Computed values

Compound; System; Method; Remark; W_adh (lower RuAl/TaN interface) [J m-2]; Interfacial work of adhesion, TaN to upper RuAl [J m-2]
RuAl(110) (CsCl-type) / TaN(111) (rock-salt, 7 atomic layers, N-terminated) / RuAl(110) (CsCl-type) stack; lowest layer named first, shared in-plane supercell holding 8:12:8 surface cells, peak strain 3%, angle between close-packed rows across the lower interface 7°, across the upper 7°; PBEsol; "the same calculation in r2SCAN missed its lab check; an idealized interface; a layer is distorted or partly rebuilt; this functional has a lower form; counted to the lower form of the bare face"; 1.29; 1.27